Calculated properties

| Crystal | Space group | Functional | Formation energy [eV/atom] |
|---|---|---|---|
| lanthanum palladium chloride (La7PdCl12) | No. 2 | r2SCAN+rVV10 | -2.32 |